First-principles data

non-crystalline In2O3, In atom (neighbours O at 2.09, 2.23, 2.24, 2.34 and 2.58 Å; H at 1.83 Å; nearest metal In at 3.19 Å; 1.83 Å from the defect) at an O vacancy with one H 3.3 Å away (charge -1; as H on metal; the missing O was bonded to 3 In; the metals nearest to the vacant site are In at 1.4 Å, In at 1.9 Å, In at 2.3 Å, In at 3.1 Å and In at 3.8 Å) | HSE06 ΔSCF on r2SCAN geometries (remark: not checked against measurements; a learned potential made the glass; metals trap two of the electrons, and in HSE06 such forms are almost never as stable as charge +1; without the cell's charged background, about 0.2 eV higher per unit of positive charge) | core-level In 3d binding-energy shift (relative to its element's mean in the defect-free film) 0.16 eV
second transition state in the aqueous cleavage of the Si-N bond of Si(NH2)F2-NHSiH3 (a cluster model of silicon nitride) by HO2⁻ (keeping its O-O bond), 3 further explicit waters, etchant at 1 mol/L, associative path; at this point: H transfer | B3LYP-D4/C-PCM | Si-N distance (bond to the leaving group) 1.738 Å | magnitude of the imaginary frequency 803 cm-1
Ta2N (tantalum heminitride) in P-31m, no. 162, bound S–vacancy pair, with the vacancy on the N site,, the lowest of the inequivalent N sites | RPBE on rescaled r2SCAN geometries (remark: not checked against measurements; the lowest interstitial has a host atom off its site, which may take a high barrier to reach; in the undisturbed crystal it would dissolve less, bind to vacancies more strongly and perhaps move faster) | log10 of the vacancies per host atom needed to trap half of the S (100 °C) -33.8 | log10 of the vacancies per host atom needed to trap half of the S (400 °C) -18.8 | log10 of the vacancies per host atom needed to trap half of the S (800 °C) -11.8
(2×2)-O/Ru(0001) (0.25 ML, hcp hollow), surface Ru atom (bonded to 9 Ru, and to Cl of the adsorbate; 1.2 Å below the adsorbate-free surface's top heavy atom; one of 2 alike) beside intact adsorbed WCl5, coverage 0.99 per nm² | PBEsol ΔSCF on r2SCAN+rVV10 geometries (remark: its lab check passed, but had no case like this) | core-level Ru 3d5/2 binding energy (from the Fermi level, calibrated to one measured line) 279.71 eV | core-level Ru 3d5/2 binding-energy shift (relative to the substrate's own line) -0.29 eV
an adatom of Ni on free-standing monolayer arsenene (buckled honeycomb) | r2SCAN+rVV10 + spin-orbit coupling (remark: depends on the cell's size; such values missed their lab check) | transition level above valence band (+1/0) -0.18 eV | transition level below conduction band (+1/0) 1.98 eV | transition level relative to the vacuum level (+1/0) -5.72 eV
O interstitial near the amorphous Al2O3/bixbyite In2O3(001) interface, 0.0 Å into the amorphous Al2O3 from interface 2, bonded to 2 Al + 1 O at charge +2, bonded to 4 In at charge -2 | hybrid DFT (HSE06) (remark: one site in one model; one charge is only metastable; its depth differs with its charge; this method missed its lab check) | transition level above valence band of bixbyite In2O3 (0/-1) 3.16 eV | transition level below conduction band of bixbyite In2O3 (0/-1) -0.55 eV | transition level above valence band of amorphous Al2O3 (0/-1) 2.69 eV | transition level below conduction band of amorphous Al2O3 (0/-1) 2.75 eV
amorphous Ga-Zn oxide (Ga:Zn = 1:5), Zn atom (bonded to 4 O; 2.52 Å from the defect) at interstitial H (charge -1; as a hydroxyl; nearest metals Zn at 2.3 Å, Zn at 2.5 Å, Zn at 2.8 Å, Zn at 3.0 Å and Zn at 3.4 Å) | LAK on r2SCAN geometries (remark: such values missed their lab check; a learned potential made the glass; metals trap two of the electrons, and in HSE06 such forms are almost never as stable as charge +1; includes a lasting rearrangement of the glass) | quadrupole coupling C_Q of ⁶⁷Zn -23.4 MHz
α-quartz SiO2(10-10) with 7.6 vicinal silanols per nm², after adsorbing 4.6 HF per nm², reaction HF(g) → HF(surface, split or whole), 1.31 nm² cell | rev-vdW-DF2//r2SCAN+rVV10 (remark: not checked against measurements) | mean reaction energy (from zero up to this coverage) -0.77 eV | mean reaction energy (from 3.1 per nm² up to this coverage) -0.84 eV
clean, dimerized Si0.5Ge0.5(100) with p(2x2) dimer buckling, surface Ge atom (bonded to 2 Si and Ge, and to Ti of the adsorbate; 0.3 Å below the adsorbate-free surface's top heavy atom; one of 2 alike) beside reacted TiCl4 (split into Cl3Ti (on Ge and Si) and Cl (on Si)), coverage 0.82 per nm² | HSE06 ΔSCF on r2SCAN+rVV10 geometries (remark: its lab check passed, but had no case like this; one random arrangement of the alloy; a 3p hole stands in for the 3d one; other products may be lower) | core-level Ge 3d5/2 binding energy (from the vacuum level of the adsorbate-free surface, calibrated to one measured line) 33.78 eV | core-level Ge 3d5/2 binding-energy shift (relative to the substrate's own line) -0.15 eV
α-aluminium oxide in R-3c, no. 167, Ge–Mg complex (Ge_Al–Mg_Al), charge +1, spin 1/2, about C1 symmetry, nucleus: O with 4 Al at 1.87 to 2.03 Å, 2.56 Å from the atom with the most spin | DD-PBE0 on HSE06 geometries (remark: HSE06, which gave the structure, may spread the hole too far; the sign means little, as η is near 1) | quadrupole coupling eQVzz/h of ¹⁷O -0.98 MHz
bare monoclinic-phase ZrO2 (-111) substrate, Cl atom (in CH3Cl2Si; bonded to Si, and to Zr of the surface; one of 2 alike) of reacted SiMeCl3 (split into CH3Cl2Si (on O and Zr) and Cl (on Zr)), coverage 0.75 per nm² | HSE06 ΔSCF on r2SCAN+rVV10 geometries (remark: its lab check passed, but had no case like this; other products may be lower) | core-level Cl 2p3/2 binding energy (from the vacuum level of the adsorbate-free surface, calibrated to one measured line) 205.41 eV
Ge-doped GaSb (F-43m, 5.5×10²⁰ cm⁻³, 3.12% of Sb sites substituted), periodic array of neutral dopants, at the undoped r2SCAN+rVV10 lattice, no spin-orbit coupling | LAK on r2SCAN geometries (remark: not checked against measurements) | energy of the conduction valley at L relative to the band edge (undoped host) 0.126 eV | change on doping in the energy of the conduction valley at L relative to the band edge 0.014 eV | energy of the conduction valley at 0.81 of the way from Γ to X relative to the band edge (undoped host) 0.455 eV | change on doping in the energy of the conduction valley at 0.81 of the way from Γ to X relative to the band edge 0.023 eV
diffusion of the pair of substitutional Co and a vacancy on Al sites along the Σ3 (111)[1-10] symmetric tilt grain boundary in CsCl-type RhAl | DFT-PBEsol (remark: not checked against measurements) | segregation energy from the same defect in bulk RhAl (negative if bound) -1.08 eV
WC (tungsten monocarbide) in P-6m2, no. 187, bound He–vacancy pair, with the vacancy on the C site, | PBEsol on rescaled r2SCAN geometries (remark: not checked against measurements) | log10 of the vacancies per host atom needed to trap half of the He (100 °C) -23.6 | log10 of the vacancies per host atom needed to trap half of the He (400 °C) -13.7 | log10 of the vacancies per host atom needed to trap half of the He (800 °C) -9.1
a-In–Ga–Zn–O with cation ratio In:Ga:Zn = 1:1:2, O atom (bonded to 2 In and 2 Zn; 3.34 Å from the defect) at an O vacancy (charge +2; the missing O was bonded to 1 In, 1 Ga and 1 Zn; nearest metals In at 2.2 Å, Ga at 2.3 Å, Zn at 2.4 Å, Zn at 3.2 Å and Zn at 3.3 Å) | DFT (r2SCAN) (remark: such values missed their lab check; a learned potential made the glass) | quadrupole coupling C_Q of ¹⁷O 2.63 MHz | field-gradient asymmetry η 0.56
amorphous In-Ga mixed oxide with a molar In-to-Ga ratio of 2:1, O atom (neighbours Ga at 1.82 Å (which has 4 O), In at 2.06 Å (6 O), In at 2.06 Å (6 O)), defect-free, quenched sample 7, 1 eV broadening, energy scale calibrated to ZnO's measured peak | r2SCAN with half a core hole (remark: not checked against measurements; a learned potential made the glass) | peak cross-section of the O K-edge absorption (1st of 4 peaks) 0.75 Mb | peak cross-section of the O K-edge absorption (2nd of 4 peaks) 0.71 Mb | peak cross-section of the O K-edge absorption (3rd of 4 peaks) 0.90 Mb | peak cross-section of the O K-edge absorption (4th of 4 peaks) 0.52 Mb